Simulation summary

At the r2SCAN+D3(BJ) level, La3Ge2N3O4 (I-4m2) (remark: doubtful: the result may have an error that comes from the set-up or the analysis) shows a m$_e$* of 0.32 m_e.

As measured, BN (P63/mmc) has a band gap of 6.4 eV (hexagonal, approximate). According to HSE06@PBE, h-boron nitride has a computed band gap E$_g$ of 4.80 eV.

At the HSE06+D3(BJ) level, PbCd$_5$Se$_6$ (P3m1) shows a computed E$_g$^dir of 1.650 eV.

As measured, unstrained InN (P63mc) has a Debye temperature of 674 K (300 K). According to PET-OMat-S (machine-learned potential), B1 indium nitride (with the lattice vectors of ScN) has a speed of sound (longitudinal, polycrystalline) of 6.707 km/s, a transverse acoustic velocity v$_T$ in polycrystalline form of 3.584 km/s and a Debye temperature from elastic constants of 527.6 K.

According to WC, PtOS (P4/nmm) (with the lattice vectors of ZrOS) has a computed band gap E$_g$ of 0.00 eV.

According to RPBE, ScGa$_2$BP$_4$ (Pm) has a hole effective mass (harmonic mean over directions) of 0.708 m_e.

At the PET-OMat-S (machine-learned potential) level, Hf$_3$Ta$_3$C$_4$ (P$\bar{3}$m1) (P = 5 GPa) shows a volume per atom of 14.0 Å³ per atom.

When Bi (R-3m) is measured, the Young's modulus is 31.9 GPa (293 K). When Bi (rhombohedral, R-3m) is measured, the shear modulus is 12.5 GPa. At the PET-MAD-S 1.6 (machine-learned potential) level, simple cubic bismuth (Pm$\bar{3}$m) shows a Hill-averaged shear modulus G$_H$ of 23.24 GPa, an isotropic Young's modulus in the Voigt–Reuss–Hill (VRH) scheme of 59.81 GPa, a C11 of 119.5 GPa, a C12 of 10.27 GPa and a C44 of 12.00 GPa.